{"formula": "MoNb5N6", "sg": "P-62m", "xc": "LDA", "average DOS within approximately ±0.4 eV of the Fermi level [states/eV per atom]": 0.221}